DFT results

- pristine TiN(100), inhibitor layer of benzaldehyde (bound by benzaldehyde → benzaldehyde*), inhibitor coverage 0.6 nm⁻² (molecules), 1.78 nm² cell: r2SCAN+rVV10 mean interatomic distance of the O-Ti bonds to the surface 1.86 Å, mean interatomic distance of the C-Ti bonds to the surface 2.43 Å, mean q_B of the largest adsorbed fragment of each molecule -1.10 e, difference in cell dipole moment, inhibited minus uninhibited surface (positive if its positive end points outward) -0.37 e Å